formula  symmetry  functional  result
Ba2SeS  R-3m  r2SCAN+rVV10  average partial charge on barium by Bader partitioning 1.45 e; average partial charge on selenium by Bader partitioning -1.43 e; average partial charge on sulfur by Bader partitioning -1.47 e
YTaIr2Al  I-4m2  r²SCAN  average partial charge on yttrium by Bader partitioning 1.82 e; average partial charge on tantalum by Bader partitioning 1.27 e; average partial charge on iridium by Bader partitioning -2.51 e; average partial charge on aluminum by Bader partitioning 1.93 e
NaNpO4  Cmmm  r²SCAN  V/N 14.2 Å3/atom
VAl  Cmmm  r²SCAN  V_zz(V) -3.76 ×10²¹ V/m²; asymmetry parameter of the electric field gradient at V 0.97; V quadrupolar coupling magnitude 4.72 MHz; highest V NQR frequency 0.910 MHz; V_zz(Al) -2.51 ×10²¹ V/m²; asymmetry parameter of the electric field gradient at Al 0.39